Calculated properties

Within HSE06, an Y substitutional on In (YIn) in ZnInGaO4 (R3m, rhombohedral) (ordered model, charge q = 0) (remark: its small supercell probably lowers the symmetry) is found to have an Y self-force constant along the softest principal axis of 8.8 eV/Å², an on-site force constant of Y along the intermediate principal axis of 18.2 eV/Å² and a maximum principal value of the onsite force-constant tensor Φii of the yttrium atom of 18.4 eV/Å².
The band of the Hf-O stretch of OH bonded to Hf (mixed with the bend of OH bonded to Hf; the 2nd highest in wavenumber of 3 such; one mode per cell) at the reacting site before the step Hf-O-H* + ZrCl4 → Hf-O-ZrCl3* + HCl (earlier: HfCl4 binds at O-H and loses Cl as HCl, then H2O replaces the grafted group's Cl with OH, releasing HCl (three times)) on Q³ α-cristobalite SiO2(101) surface (4.9 SiOH nm⁻²) (supercell cross-section 1.6 nm²) was studied in rev-vdW-DF2 (remark: not checked against measurements; less sure, as it couples to atoms that were held), where its per-cell infrared absorption intensity for light polarized normal to the surface equals 1.0 km/mol.